Calculations on the C(B) defect in LaMn2BSi2 (No. 123) (1 out of 4) with LDA yield a density of states within about 0.4 eV of the Fermi energy of 0.644 states/eV per atom, a spin polarization near EF of -17.12 %, a total magnetic moment per cell of 5.585 Bohr magnetons and a largest local spin magnetic moment μ_spin of 0.987 Bohr magnetons.
Calculations on the neutral V(Ca) defect in CaNi3O4 (No. 223) (32-atom supercell) with GGA-PBEsol yield a density of states within about 0.4 eV of the Fermi energy of 0.681 states/eV per atom, a spin polarization near EF of -7.20 %, a total magnetic moment per cell of 1.003 Bohr magnetons and a largest local spin magnetic moment μ_spin of 0.081 Bohr magnetons.
With HSE06, we obtain for the neutral V(Au) defect (site 4 of 4) in Au4InSi (No. 2) (36-atom supercell) a density of states within about 0.4 eV of the Fermi energy of 0.268 states/eV per atom.
Calculations on InGaS2 (No. 140) with AM05 (remark: doubtful: the average over energy may be far from the value at the Fermi level itself, and can even change the other way) yield a density of states within about 0.4 eV of the Fermi energy of 0.112 states/eV per atom.